## CeCuSn (space group P63/mmc, hexagonal)
r2SCAN results
reflectance (450 nm): 35 %
reflectance (550 nm): 45 %
reflectance (633 nm): 48 %
reflectance (650 nm): 50 %